According to HSE06//r2SCAN+rVV10, Br adsorbed on clean Ge(100)-p(2×2) with tilted dimers, 1.6 atoms/nm² (surface area of 1.28 nm² per cell) (remark: r2SCAN+rVV10 missed its lab check on level shifts) has a highest occupied energy level in the top half of the slab with respect to vacuum of -5.60 eV and an E_CBM − E_vac for the slab's top half of -4.75 eV.

At the RPBE on r2SCAN geometries level, lithium on a ruthenium site at a coherent twin boundary (CTB) on (10-12) in Ru (ruthenium) (space group P6_3/mmc) (remark: not checked against measurements; the reference site may not be converged) shows an E_seg at the tighter in-plane site of the fault, negative for binding of -0.504 eV.

At the PBE0-D4//rev-vdW-DF2 level, solid Ti(C9H13)(C5H5)Cl2 (C9H13 has SMILES CCCCc1ccc[cH-]1) (molecular crystal, space group Pna21, 4 formula units per primitive cell, hypothetical packing copied from the Zr analogue) (remark: the same calculation in rev-vdW-DF2 missed its lab check on differences between like compounds) shows a ΔE_sub (static, no vibrations) of 119.3 kJ/mol, a heat of sublimation at 298 K (approximated as static energy − 2RT) of 114.3 kJ/mol and a dispersion component (D4) of the static energy of sublimation of 107.4 kJ/mol.

According to rev-vdW-DF2//r2SCAN+rVV10, the reaction Cl* + PH3 → PH2* + HCl on Cl/Si(100)-(2×1) at one Cl per dimer atom (A = 1.18 nm² per cell) (remark: not checked against measurements; the gaseous product is hardly bound there) has a ΔE_rxn (separated reactants → adsorbed products) of 0.70 eV.

At the detailed balance with unit sticking on optB88-vdW//rev-vdW-DF2 level, Ni(EtCp)2 adsorbed on Si-terminated NiSi2(111) (remark: the same calculation in rev-vdW-DF2 missed its lab check on binding energies) shows a log10 of the rate constant for desorption in s⁻¹ at 200 °C of 3.4, a log10 of the rate constant for desorption in s⁻¹ at 300 °C of 6.2 and a log10 of the rate constant for desorption in s⁻¹ at 400 °C of 8.2.

According to r²SCAN, vacancy-assisted Ga migration in NiAl (nickel monoaluminide) (space group Pm-3m) (Ni-site substitutional–vacancy pair, vacancy also on the Ni site) (remark: not checked against measurements) has an E_b(solute–vacancy), with E_b > 0 for attraction of 0.09 eV.

At the RPBE level, diffusion of the Al vacancy along the Σ5 (210)[001] symmetric tilt grain boundary in CsCl-type RuAl (remark: not checked against measurements; not relaxed in its magnetic state) shows an energy change on moving the defect from bulk RuAl to the boundary (negative if energetically favourable) of -1.03 eV.

According to optB88-vdW//rev-vdW-DF2, SiFCH3(ads) → CH3(ads) + SiF(ads) on PtSi(011) with Si termination, axes b < a < c (remark: the same calculation in rev-vdW-DF2 missed its lab check) has a forward activation barrier from the adsorbed reactant of 1.17 eV.